DFT results

Task: estimate the vdW-DF2 result for C15 HfV2 (space group Fd-3m).
Answer: spin contribution to the V magnetic moment 0.00 μ_B

Task: estimate the vdW-DF-cx result for V2CAs (space group P63/mmc).
Answer: spin contribution to the V magnetic moment 0.00 μ_B

Q: What does revPBE give for V6O13 (space group C2/m)?
A: The spin contribution to the V magnetic moment is 0.79 μ_B and the spin contribution to the O magnetic moment is 0.13 μ_B.

Task: estimate the HSEsol result for MoPt2-type VPt2.
Answer: spin contribution to the V magnetic moment 1.40 μ_B

Q: What does BLYP give for LaVI5O16 (space group P21/c)?
A: The spin contribution to the V magnetic moment is 0.65 μ_B.

Q: What does HSE06+D3 give for Magnéli phase V5O9?
A: The spin contribution to the V magnetic moment is 1.50 μ_B.

Q: What does BLYP give for V5Si3 (space group I4/mcm)?
A: The spin contribution to the V magnetic moment is 0.00 μ_B.

Q: What does optB88-vdW give for D022 VNi3 (space group I4/mmm)?
A: The spin contribution to the V magnetic moment is 0.00 μ_B and the spin contribution to the Ni magnetic moment is 0.00 μ_B.

Task: estimate the vdW-DF2 result for calcite-type VBO3.
Answer: spin contribution to the V magnetic moment 1.61 μ_B

Task: estimate the RPBE result for VCo3 (space group P63/mmc).
Answer: spin contribution to the V magnetic moment 0.79 μ_B and spin contribution to the Co magnetic moment 1.00 μ_B

Task: estimate the AM05 result for A15 V3Ga (space group Pm-3n).
Answer: spin contribution to the V magnetic moment 0.00 μ_B

Q: What does DFT-HSE06 give for layered LiVO2 (space group R-3m)?
A: The spin contribution to the V magnetic moment is 1.49 μ_B.